Calculated properties

| crystal | space group | case | functional | result |
|---|---|---|---|---|
| Pd₅ZnBi | P4/mmm | +2% (001) biaxial strain | DFT (PBEsol) | ⟨σ∥⟩ (tension positive) 1.942 GPa |
| Cd7O3Te4 | R3m | - | DFT (r2SCAN) | volume 26 Å3/atom |
| V₃Ti₂Se₇Te₃ | P3m1 | - | rev-vdW-DF2 | magnetic moment per atom 0.2 μ_B/atom |
| TiFeGa | I4mm | - | DFT (PBEsol) | longitudinal wave velocity of the polycrystalline aggregate 5.914 km s⁻¹; aggregate shear-wave velocity VS 3.094 km s⁻¹; Debye temperature (elastic) 435.6 K |
| Ga₈Si₃GeO₄ | C2 | - | PET-MAD-S 1.6 (machine-learned potential) | volume 17 Å3/atom |
| Mg₂Zn₂SeTe₃ | P4̄m2 | - | DFT (PBEsol) | aggregate shear-wave velocity VS 1.869 km s⁻¹; Debye temperature (elastic) 203.3 K |
| In₂Ga₃P₅ | Cm | - | DFT (PBEsol) | hole effective mass mh* harmonically averaged over directions 0.183 mₑ |
| C6H4Se4 | P21/c | on the lattice of C6H4S4 | M08-HX | computed band gap 4.1 eV |